Computed values

dimagnesium iron hexahydride in Fm-3m / DFT (r2SCAN) / energy cost of H2 loss 0.96 eV per molecule / mass loss as H2 in the first decomposition step 5.47 %
magnesium nickel hydride MgNi3H6 in R-3m / DFT (r2SCAN) (remark: the crystal is unstable) / energy cost of H2 loss -0.46 eV per molecule
potassium magnesium hydride K2MgH4 in I4/mmm / DFT (r2SCAN) / energy cost of H2 loss 1.23 eV per molecule / mass loss as H2 in the first decomposition step 3.78 %
zirconium hydride Zr5H8 in I4/m / DFT (r2SCAN) (remark: the crystal is unstable) / energy cost of H2 loss 1.81 eV per molecule
lithium manganese hydride Li2MnH4 in Cmmm / DFT (r2SCAN) (remark: the crystal is unstable) / energy cost of H2 loss -0.21 eV per molecule
Na2H(BH4) in R3m / DFT (r2SCAN) (remark: the crystal is unstable) / energy cost of H2 loss 0.58 eV per molecule
tetragonal dimagnesium cobalt pentahydride / DFT (r2SCAN) / energy cost of H2 loss 0.96 eV per molecule / mass loss as H2 in the first decomposition step 4.48 %
lithium tetrahydridoborate phase III / DFT (r2SCAN) (remark: the crystal is unstable) / energy cost of H2 loss 0.53 eV per molecule